With a dielectric-dependent hybrid + SOC, we obtain for the interface of CaSn0.25Ti0.75O3 with Sr0.5Pb0.5Hf0.25Ti0.75O3 on a (001) CaSn0.25Ti0.75O3 substrate a ΔE_v (first layer relative to the second layer) of -1.580 eV, a computed E_g(first layer) of 4.283 eV and a computed E_g(second layer) of 2.489 eV. Calculations on the interface of Al0.0625Ga0.9375N with Al0.3125Ga0.6875N on a (0001) ZnO substrate with HSE06 + SOC (remark: this method failed a lab check: barrier for holes) yield a ΔE_v (first layer relative to the second layer) of 0.140 eV.